Q: What does PBEsol give for Cd$_{3}$In$_{2}$Al intermetallic in Cmmm (-2.4% isotropic strain within the (001) plane)?
A: The average DOS within approximately ±0.2 eV of the Fermi level is 0.365 states/eV per atom and the average in-plane stress (tensile positive) is -2.446 GPa.

Task: estimate the rev-vdW-DF2 result for monoclinic La2OIBr in C2/m, no. 12.
Answer: average DOS within approximately ±0.2 eV of the Fermi level 0.993 states/eV per atom

Task: estimate the r2SCAN result for Sr2Mn4Si3Ge in Amm2 (at 4 GPa) (remark: doubtful: the run may have ended in a false, metastable or unconverged electronic or spin state).
Answer: average DOS within approximately ±0.2 eV of the Fermi level 0.490 states/eV per atom, DOS spin polarization near E$_{F}$ -28.85 % and max. atomic spin moment m$_{s}$ 2.596 Bohr magnetons

Q: What does PBEsol give for Ru$_{6}$PtNi$_{2}$ intermetallic in P$\bar{3}$m1 (under an applied pressure of 6 GPa)?
A: The average DOS within approximately ±0.2 eV of the Fermi level is 1.238 states/eV per atom.

Task: estimate the LDA result for RuCoAg$_{2}$Al$_{6}$ intermetallic in P3m1 (-2.4% isotropic strain within the (10$\bar{1}$0) plane).
Answer: average DOS within approximately ±0.2 eV of the Fermi level 0.350 states/eV per atom

Q: What does HSE06 give for Ni5GaP in P4/mmm?
A: The average DOS within approximately ±0.2 eV of the Fermi level is 0.102 states/eV per atom, the Hill shear modulus is 99.79 GPa, the Young's modulus (Voigt–Reuss–Hill average) is 257.2 GPa, the elastic stiffness c11 is 310.9 GPa, the elastic stiffness c12 is 163.4 GPa and the elastic stiffness c13 is 139.5 GPa.

Task: estimate the vdW-DF-C09 result for Ni$_{4}$AuIn intermetallic in C2/m.
Answer: average DOS within approximately ±0.2 eV of the Fermi level 1.321 states/eV per atom

Q: What does LDA give for ZrPd$_{5}$Ga intermetallic in P4/mmm (ε_[001] = -2%, uniaxial)?
A: The average DOS within approximately ±0.2 eV of the Fermi level is 0.170 states/eV per atom.